Simulation summary

Q: What does GFN1-xTB (tight binding) give for InGa₂Al₃P₆ [Pm, #6]?
A: The volume per atom is 22 Å3/atom.